According to r2SCAN, near-interface O interstitial in SiO2/Si(111) (2.8 Å into the Si from interface 1, bonded to 2 Si at charge 0) (remark: one site in one model; shallow levels aren't counted) has a single stable charge state over the full range of E_F in the Si gap of 0.00 e.
At the HSE06 level, an O vacancy decorated with 2 F atoms in the interfacial region of Si4O5N2 on Si(001) (in the amorphous Si4O5N2, 0.6 Å away from interface 1) (remark: one site in one model; shallow levels aren't counted; its depth differs with its charge) shows a single stable charge state over the full range of E_F in the Si gap of 0.00 e.